Calculated properties

1. sodium hexafluoroiridate(IV) (P3̄1m), (0001) biaxial strain, ε = +0.5%: r²SCAN V/N 13.3 Å3/atom
2. Ge₃Si₆C₅ (R3m), pressurized to 2 GPa: rev-vdW-DF2 V/N 12.9 Å3/atom